DFT results

crystal  system  theory  remark  adsorption energy, defined as E(adsorbate/surface) − E(surface) − E(free adsorbate) [eV]  E(adsorbate/surface) − E(surface) − ½E(F2) [eV]
fluorine atom adsorbed on the clean (110) facet of RuO2  coverage of 0.85 nm⁻²  vdW-DF2  the same calculation in r2SCAN+rVV10 missed its lab check  -3.81  -2.90